DFT results

orthorhombic Ca₃Rh₆Si₅ (space group Pmmn, #59) by DFT (r2SCAN) → cell volume per atom 17.1 Å³/atom
monoclinic Hf₂Zr₇Rh₂ (space group C2/m, #12) by DFT (r2SCAN) → cell volume per atom 21.5 Å³/atom
tetragonal RhPt₂Zn₅ (space group I4/mmm, #139) by DFT (r2SCAN) → cell volume per atom 13.9 Å³/atom
LaIrPt (space group P-6m2) by DFT (r2SCAN) → cell volume per atom 22.6 Å³/atom
La2ZnGa (space group Fm-3m) by DFT (r2SCAN) → cell volume per atom 26.7 Å³/atom
orthorhombic YPdAg (space group Cmcm, #63) by DFT (r2SCAN) → cell volume per atom 20.4 Å³/atom
trigonal AcBiSnO₆ (space group P3̄1c, #163) by DFT (r2SCAN) → cell volume per atom 15.7 Å³/atom
tetragonal Zr₆InAl (space group P4/mmm, #123) by DFT (r2SCAN) → cell volume per atom 21.6 Å³/atom
Ti6PtTe2 (space group P-62m) by DFT (r2SCAN) → cell volume per atom 18.1 Å³/atom
Na3Sc2ZrS6 (space group C2/m) by DFT (r2SCAN) → cell volume per atom 20.0 Å³/atom
RbNiCrCl6 (space group P312) by r2SCAN+U+rVV10 → cell volume per atom 26.7 Å³/atom
SrPuBr4 (space group R-3m) by r2SCAN+rVV10 → cell volume per atom 32.3 Å³/atom